With r²SCAN + SOC, we obtain for electrons in lithium platinate (space group C2/m, monoclinic) a thermoelectric power at 900 K and a carrier density of 1e+18 cm⁻³ of -775 μV/K, a thermoelectric power at 900 K and a carrier density of 1e+19 cm⁻³ of -577 μV/K, a thermoelectric power at 900 K and a carrier density of 1e+20 cm⁻³ of -380 μV/K and a thermoelectric power at 900 K and a carrier density of 1e+21 cm⁻³ of -197 μV/K.
Calculations on CuIn2AsTe2 (space group I-4m2) with r²SCAN+rVV10 yield a u_rms of Cu along c at 298 K of 0.138 angstrom, an rms displacement of Cu perpendicular to c at 298 K of 0.130 angstrom, a u_rms of In along c at 298 K of 0.116 angstrom, an rms displacement of In perpendicular to c at 298 K of 0.116 angstrom, a u_rms of As along c at 298 K of 0.111 angstrom and an rms displacement of As perpendicular to c at 298 K of 0.107 angstrom.